1. NiPtCoFe3 (P3m1): PET-OMat-S (machine-learned potential) bulk modulus B0 175 GPa
2. NiRu5 (Pmn21): PET-OMat-S (machine-learned potential) bulk modulus B0 279 GPa
3. In3AlSb3N (R3m): MACE-MPA-0 (machine-learned potential) bulk modulus B0 51 GPa
4. AuAgK2O4 (P-1): PBEsol bulk modulus B0 61 GPa
5. ordered Si0.5Sn0.25Ge0.25 (P-4m2): r2SCAN bulk modulus B0 72 GPa
6. ordered Sn0.5Ge0.5 (F-43m): GFN1-xTB (tight binding) bulk modulus B0 65 GPa
7. Sn2CoMnO6 (R3): PET-OMat-S (machine-learned potential) (remark: not the ground state) bulk modulus B0 158 GPa
8. Al2NiTa (I-4m2): PET-OMat-S (machine-learned potential) bulk modulus B0 145 GPa
9. fcc scandium: r2SCAN bulk modulus B0 53 GPa [measured: Sc (hexagonal, P63/mmc): bulk modulus = 56.6 GPa]
10. Hf3CN2 (I4/mmm): PET-OMAD-S (machine-learned potential) bulk modulus B0 252 GPa
11. Bi2Sb2SeTe5 (Pm): PET-OMat-S+D3(BJ) (machine-learned potential) bulk modulus B0 37 GPa
12. In2Ga5P5As2 (R3m): PET-OMat-S (machine-learned potential) bulk modulus B0 64 GPa
13. TaW2Mo (Cmm2): PBEsol bulk modulus B0 284 GPa
14. Al4NiIr2Ru (R-3m): PET-OMat-S (machine-learned potential) bulk modulus B0 201 GPa
15. ordered Ta0.125Nb0.875N (Pmm2): SevenNet-l3i5 (machine-learned potential) bulk modulus B0 304 GPa
16. Fe2CoPd (P4/mmm): EAM (force field) bulk modulus B0 160 GPa
17. FeMnCaAs2 (I-4m2): SevenNet-l3i5 (machine-learned potential) (remark: doubtful: it relaxed to a cell whose proportions differ from the given one's by over 8%) bulk modulus B0 75 GPa
18. NiPdCoSi6 (Imm2): MACE-MPA-0 (machine-learned potential) bulk modulus B0 156 GPa
19. Zn4HgCdMg6O12 (P1): SevenNet-l3i5+D3(BJ) (machine-learned potential) bulk modulus B0 117 GPa
20. ZrTa2Au (Ama2): EAM (force field) bulk modulus B0 160 GPa
21. Ga4PAs2Sb (R3m): PET-MAD-S 1.6 (machine-learned potential) bulk modulus B0 62 GPa
22. Ni2PdPtSi2Ge2 (Pm): MACE-MPA-0 (machine-learned potential) bulk modulus B0 140 GPa
23. TiCo2Al2 (I4mm): MACE-MPA-0 (machine-learned potential) bulk modulus B0 149 GPa
24. Al4SbAs3 (P-43m): PBEsol bulk modulus B0 67 GPa
25. Pt5Ni3GeSi3 (Pm): PET-OMat-S (machine-learned potential) bulk modulus B0 169 GPa
26. Cd4S2SeTe (Cm): PET-OMat-S+D3(BJ) (machine-learned potential) bulk modulus B0 50 GPa
27. Ta2NbTi2C5 (C2/m): PET-OMat-S (machine-learned potential) bulk modulus B0 279 GPa
28. Sn3Ge2SiN8 (Pm): SevenNet-0 (machine-learned potential) bulk modulus B0 136 GPa
29. Al2InNP2 (Pm): MACE-MPA-0 (machine-learned potential) bulk modulus B0 92 GPa
30. ordered Sn0.375Si0.125Ge0.5 (P-43m): GFN1-xTB (tight binding) bulk modulus B0 69 GPa
31. CoFeBeSi (F-43m): SevenNet-0 (machine-learned potential) bulk modulus B0 208 GPa
32. GaAlIn4As6 (Cm): SevenNet-l3i5 (machine-learned potential) bulk modulus B0 54 GPa